Simulation summary

formula  space group  method  calculated lowest direct bandgap [eV]
Mg5TeSe4  Immm  optB88-vdW  0.943